intermetallic TiCoAl4 (Amm2, #38) was studied in r²SCAN, where its electronic density of states near the Fermi level (within about 0.2 eV) equals 0.556 states/eV per atom.